underdense amorphous InGaZnO4 of density 5.53 g/cm³, O atom (bonded to 1 In and 2 Ga at 1.86 to 2.06 Å), no defects, quench #3
functional: r2SCAN
remark: such values missed their lab check; a learned potential made the glass
¹⁷O C_Q: 4.32 MHz
EFG tensor asymmetry: 0.34